crystal & space group & system & theory & net magnetic moment [μB/atom] \\
\hline
Fe2InP & P21 & -2.4% biaxial strain in the (100) plane & PBEsol & 0.54 \\